Calculated properties

According to GGA-PBEsol, Al2Cu3Mn (Cmmm, no. 65) (pressurized to 8 GPa) has a net spin moment of 0.45 Bohr magnetons per atom.
According to EV93, MoMnAs (P4/nmm) (+3% uniaxial strain along [100]) has a net spin moment of 0.00 Bohr magnetons per atom.
At the r²SCAN level, Dy2Pt3ReSi4 (P-4m2, no. 115) shows a net spin moment of 0.97 Bohr magnetons per atom.
At the r²SCAN level, CuHf5Mn4 (P4/mmm, no. 123) shows a net spin moment of 0.22 Bohr magnetons per atom.
At the GGA-PBEsol level, F6InMo (Fm-3m, no. 225) shows a net spin moment of 0.38 Bohr magnetons per atom.
According to LDA, CoGeLa (P4/nmm, no. 129) ((001) biaxial strain, ε = -1.5%) has a net spin moment of 0.11 Bohr magnetons per atom.
According to HSE06, Sr2NiO3F (P4/nmm) has a net spin moment of 0.14 Bohr magnetons per atom.
At the GGA-PBEsol level, Ni5Pd (C2/m, no. 12) (FM) shows a net spin moment of 0.57 Bohr magnetons per atom.
According to r²SCAN, TaCrSi3C5 (P3m1) has a net spin moment of 0.24 Bohr magnetons per atom.
At the r²SCAN level, SrCuTeO6 (P312) shows a net spin moment of 0.11 Bohr magnetons per atom.
According to r²SCAN, Ge2Nb3SiV3 (P-62m, no. 189) (pressurized to 10 GPa) has a net spin moment of 0.41 Bohr magnetons per atom.
According to GGA-PBEsol, Co3PtCu4 (P2/m) (+1.6% biaxial strain in the (001) plane, other dimensions held) has a net spin moment of 0.63 Bohr magnetons per atom.